At the HISS level, hydrogen interstitial near the interface between orthorhombic Hf0.5Zr0.5O2(100) and amorphous SiO2 (2.8 Å into the amorphous SiO2 from interface 2, bonded to 1 O at charge +1, bonded to 1 Si + 1 Zr at charge -1) (remark: one site in one model; a metastable level in HSE06; its depth differs with its charge; the same calculation in HSE06 missed its lab check) shows an ε(+1/0) − E_VBM (orthorhombic Hf0.5Zr0.5O2) of 5.70 eV and an ε(0/-1) − E_VBM (orthorhombic Hf0.5Zr0.5O2) of 3.02 eV.